Computed values

WC-type NbN, Li<sub>Nb</sub> defect, 1 of 18 replaced | DFT-HSE06 | density of states within about 0.4 eV of the Fermi level 0.126 states/eV per atom
ZrHf<sub>4</sub>C<sub>4</sub> (I4/m, #87) | r2SCAN+SOC | density of states within about 0.4 eV of the Fermi level 0.261 states/eV per atom
Al<sub>2</sub>LaGe<sub>2</sub> (P-3m1, #164), Cd<sub>Al</sub> defect, 1 of 12 replaced | DFT-PBEsol | density of states within about 0.4 eV of the Fermi level 0.351 states/eV per atom
ReVMo<sub>2</sub>Te<sub>8</sub> (Pmm2, #25), Br<sub>Te</sub> defect (next to 2 Mo and 1 Re), Br doping level: 12.5% | DFT (LDA) | density of states within about 0.4 eV of the Fermi level 0.532 states/eV per atom | spin polarisation near the Fermi level -5.01 % | largest spin moment on one atom 0.337 μB
NbHf<sub>2</sub>Te<sub>6</sub>, neutral V<sub>Te</sub> defect (next to 1 Hf and 2 Nb) in a sheet, supercell of 27 atoms | v2-sregTM | density of states within about 0.4 eV of the Fermi level 0.413 states/eV per atom
gamma′-Co<sub>3</sub>Ta | TM | density of states within about 0.4 eV of the Fermi level 0.884 states/eV per atom
MoSrF<sub>6</sub> (R-3, #148), Sb<sub>Mo</sub> defect, 1 of 4 replaced | DFT-PBEsol | density of states within about 0.4 eV of the Fermi level 0.427 states/eV per atom | spin polarisation near the Fermi level 89.52 % | net spin moment of the cell 5.003 μB | largest spin moment on one atom 1.005 μB
Zr6ZnSb2 (P-62m) | rSCAN | density of states within about 0.4 eV of the Fermi level 0.667 states/eV per atom
WNb<sub>4</sub>Se<sub>10</sub> (Cm, #8), neutral V<sub>Se</sub> defect (site 6 of 10), supercell of 45 atoms | DFT-r2SCAN | density of states within about 0.4 eV of the Fermi level 0.568 states/eV per atom
Mo<sub>5</sub>W<sub>2</sub>Ta (I4/mmm, #139) | OFR2 | density of states within about 0.4 eV of the Fermi level 0.490 states/eV per atom
MoSi7C8 (P3m1), Ge substituting for Si (site 3 of 7), 14.3% Ge | BEEF-vdW | density of states within about 0.4 eV of the Fermi level 0.127 states/eV per atom
Mo<sub>5</sub>Sb<sub>4</sub> (I4/m, #87), Sn<sub>Sb</sub> defect, 1 of 12 replaced | DFT-PBEsol | density of states within about 0.4 eV of the Fermi level 0.621 states/eV per atom
CuAuBa<sub>2</sub>As<sub>2</sub> (P-6m2, #187), Ni<sub>Cu</sub> defect, 1 of 4 replaced | DFT-PBEsol | density of states within about 0.4 eV of the Fermi level 0.254 states/eV per atom
Si<sub>5</sub>Ge<sub>2</sub>Sn<sub>3</sub> (Imm2, #44), P<sub>Ge</sub> defect (next to 4 Sn), 1 of 6 replaced | DFT-PBEsol | density of states within about 0.4 eV of the Fermi level 0.208 states/eV per atom
ReMoS<sub>3</sub>Te (Pm, #6) | vdW-DF-C09 | density of states within about 0.4 eV of the Fermi level 0.432 states/eV per atom
LaZrN2 (R-3m) | DFT-HSE06 | density of states within about 0.4 eV of the Fermi level 0.235 states/eV per atom
CsCl-type RhIn (Pm-3m), Ni substituting for Rh, 25% Ni | DFT (LDA) | density of states within about 0.4 eV of the Fermi level 0.571 states/eV per atom
Al<sub>5</sub>Rh<sub>6</sub>Ti (Cmmm, #65), neutral V<sub>Al</sub> defect (site 1 of 3), supercell of 36 atoms | DFT-PBEsol | density of states within about 0.4 eV of the Fermi level 0.317 states/eV per atom
Pd7SnPb7 (Pm) | DFT-PBEsol | density of states within about 0.4 eV of the Fermi level 0.477 states/eV per atom | energy of mixing from Pd7Sn8 and Pd7Pb8 in the P2/m structure 8.475 meV/atom
SnInHf<sub>4</sub> (P4/mcc, #124), Zr<sub>Hf</sub> defect, 1 of 16 replaced | DFT-HSE06 | density of states within about 0.4 eV of the Fermi level 0.513 states/eV per atom
Co<sub>15</sub>MnIr<sub>8</sub>W<sub>8</sub> (Cm, #8) | r2SCAN+rVV10 | density of states within about 0.4 eV of the Fermi level 0.568 states/eV per atom | spin polarisation near the Fermi level 0.55 % | largest spin moment on one atom 3.197 μB
Zr4C2PSe (P-6m2) | DFT-r2SCAN | density of states within about 0.4 eV of the Fermi level 0.333 states/eV per atom
Ag3CuCo2Sn2 (R-3m), Zn substituting for Cu, 1 in 4 | DFT-r2SCAN | density of states within about 0.4 eV of the Fermi level 0.480 states/eV per atom
Ta2Si (I4/mcm), Mg substituting for Si, 12.5% Mg | r2SCAN+SOC | density of states within about 0.4 eV of the Fermi level 0.525 states/eV per atom